DFT (PBEsol) predicts that triclinic manganese(II) hexafluorotitanate (MnTiF6) (space group P-1) has a density of 3.095 g/cm³, a mean distance to the nearest neighbour of 1.900 Å, a lattice constant a of 5.425 Å, a lattice constant b of 5.426 Å, a lattice constant c of 5.531 Å and a mean distance from the Ti site to its 6 nearest neighbours of 1.876 Å. As measured, MnTiF6 (VF3 type, R-3c) has a density of 3.09 g/cm³ (powder, X-ray density).
r2SCAN+rVV10 predicts that trigonal Ca1 O6 P1 Pd1 (space group P312) (-3.6% biaxial strain parallel to (0001)) has an energy relative to the unstrained cell of 36.02 meV/atom and a mean in-plane stress, positive in tension of -14.21 GPa.
DFT (PBEsol) gives cubic Co1 Fe1 Ga1 V1 (space group F-43m) (+1.6% [001] uniaxial strain, lateral dimensions fixed) a theoretical band gap of 0.00 eV.
HSE12 gives monoclinic Bi1 Ca2 Fe1 O6 (space group C2/m) (remark: not the ground state) a magnetic moment of 0.50 μB/atom.